Task: estimate the r2SCAN meta-GGA result for Rh diffusing interstitially in TiN (Fm3̄m, cubic).
Answer: Bader charge of Rh (in the lowest state) 0.04 e, magnetic moment of Rh (in the lowest state) 0 μB, relaxation volume (in the lowest state) 24.8 Å³, shortest Rh-N distance (in the lowest state) 2.00 Å and shortest Rh-Ti distance (in the lowest state) 2.08 Å

Q: What does HSE06 hybrid DFT give for Pca21-phase Hf₀.₅Zr₀.₅O₂ with strontium on 3.12% of its cation sites, 1.56% of its O sites vacant to compensate and a further 3.12% vacant without compensation (zero stress, one Zr₁₆Hf₁₅SrO₆₁ special quasirandom structure (SQS)) (remark: not checked against measurements)?
A: The lattice constant a is 5.245 Å, the lattice constant b is 5.056 Å and the lattice constant c is 5.093 Å.

Q: What does rev-vdW-DF2//r²SCAN+rVV10 give for the reaction SiH3(NiPr2) → SiH3* + NiPr2* (dissociative adsorption) on pristine Ta(110) surface (1.23 nm² surface cell) (remark: r2SCAN+rVV10 missed its lab check on barriers; a barrierless path may exist; a lower path may exist; other bonds change too)?
A: The reverse barrier is 1.44 eV.

Q: What does LAK on r²SCAN geometries give for an O atom (bonded to 1 In and 2 Ga; 2.61 Å from the defect) at an O vacancy holding one H (charge -1; as H on metal; the missing O was bonded to 1 In, 2 Ga and 1 Zn; nearest metals Zn at 1.6 Å, Ga at 2.0 Å, Ga at 2.1 Å, In at 2.5 Å and Ga at 2.9 Å) in amorphous mixed oxide of indium, gallium and zinc in the atomic proportions 2:3:1 (remark: such values missed their lab check; a learned potential made the glass; it may ionize in a larger cell; metals trap two of the electrons, and in HSE06 such forms are almost never as stable as charge +1)?
A: The quadrupole coupling C_Q of ¹⁷O is 4.92 MHz.